Computed values

r2SCAN+rVV10 run on SrBr2 (Pnma) finished: E_f = -2.42 eV per atom; vs measured: SrBr2 (α, P4/n): formation enthalpy -718 kJ/mol, or -2.481 eV/atom (298 K)
PBEsol run on 0.85 µm of In2AsP, doped to 1e15 cm⁻³ finished: formation energy relative to the binaries = 5.9 meV per atom
r2SCAN run on LaAl2Si2 (P-3m1) finished: net magnetic moment μ = 0.00 μB per atom
VASP (PBE) run on NV⁻ in diamond with back Si at (−0.5, −0.5, −0.5)% strain finished: D_ZFS = 2754 MHz, non-axial zero-field splitting parameter E = 82.4 MHz, ¹³C anisotropic hyperfine parameter b (C1 site) = 24.0 MHz
r2SCAN+rVV10 run on Pb2PtBr6 (P21/c) finished: net magnetic moment μ = 0.00 μB per atom
r2SCAN run on Sm3Y2Pd2Sb (Fmm2) finished: E_f = -0.82 eV per atom
r2SCAN run on Zr2Si2AsTe (I4/mmm) finished: E_f = -0.85 eV per atom
PBE bands corrected to HSE06 with PBE electron-phonon scattering, in an energy-diffusion equation run on 20-micron zincblende SiC film with a doping level of 4 x 10^15 cm^-3 finished: field giving 10⁴ impact ionizations per electron per centimeter = 1.27 MV/cm